HSE06@PBE run on HLiO (P4/nmm), nanosheet, 2 layers finished: calculated energy gap = 5.56 eV
GGA-PBEsol run on ZnSe, (110) film, about 8 Å thick, with S for the outermost Se finished: calculated energy gap = 1.91 eV